Experimentally, unstrained InP (F-43m) has a hole mass of 0.6 m_e (300 K). With DFT-LDA, we obtain for zinc-blende InP [F-43m] (+1.5% uniaxial strain along [110], other dimensions held) a direction-averaged hole mass m_h (harmonic mean) of 0.104 m₀, an energy difference ΔE with respect to the unstrained lattice of 1.744 meV/atom and a uniaxial tensile stress (negative in compression) of 1.826 GPa.
Calculations on Zn4Se3Te [P3m1] with r2SCAN meta-GGA yield a direction-averaged hole mass m_h (harmonic mean) of 0.312 m₀, a modulus of rigidity (Hill average) of 27.92 GPa, a VRH Young's modulus of 72.50 GPa, a C11 of 99.23 GPa and a C12 of 44.25 GPa.